compound & space group & system & functional & remark & result \\
\hline
BiSbO3 & Pna21 & - & GGA-PBEsol & - & directional harmonic mean hole mass ⟨1/m_h*⟩⁻¹ 0.975 m₀; G_H 22.61 GPa; E_VRH 53.11 GPa; highest Γ-point phonon frequency of the simulation cell 634.6 cm^-1; energy relative to the composition-weighted average of Bi2O3 and Sb2O3 in their Pccn forms -10.34 meV per atom; polycrystalline Poisson's ratio ν (Hill average) 0.174 \\
TiCaO3 & R-3 & - & r²SCAN & without LO-TO splitting & top zone-centre optical mode 704 cm^-1 \\
KRbO & F-43m & - & HSE & - & strong-absorption onset (α = 10 μm⁻¹) 4.259 eV; reflectivity R(λ = 589 nm) 7.343 %; index of refraction n for 589 nm light 1.743; k at 589 nm 0.000; index of refraction n for 193 nm light 1.781; k at 193 nm 0.074 \\
3R-WS2 & - & (0001) plane strained biaxially by +3% & r²SCAN+D3(BJ) & - & total energy per atom referenced to zero strain 29.43 meV per atom; mean in-plane stress (negative in compression) 8.468 GPa \\
InHfN2 & P4/mmm & - & r²SCAN & - & cell volume per atom 12.4 Å³ per atom \\
ordered PbSe1.5S0.5 & Fmm2 & - & GGA-PBEsol & - & calculated E_g 0.00 eV \\
ordered CaAs0.5P3.5 & P1 & - & GGA-PBEsol & - & bulk modulus 49 GPa \\
Co2MoB2 & I4/mmm & using the NbCo2B2 cell parameters & LDA (VWN) & - & calculated E_g 0.00 eV \\
WBaSe4 & I41/amd & (001) plane strained biaxially by -1% & r²SCAN & - & ε_zz (z normal to the (001) plane) 0.440 % \\
PbSr4S5 & I4/mmm & - & GGA-PBEsol & - & directional harmonic mean hole mass ⟨1/m_h*⟩⁻¹ 0.224 m₀; G_H 33.07 GPa; E_VRH 82.54 GPa; c11 97.99 GPa; c12 47.61 GPa \\
HfFe4Si3 & P4/mmm & (001) plane strained biaxially by -1% & GGA-PBEsol & - & lowest ω_opt(Γ) (< 0 if imaginary) 179.5 cm^-1 \\
ZrY3 & Pmm2 & - & HSE & - & calculated E_g 0.00 eV \\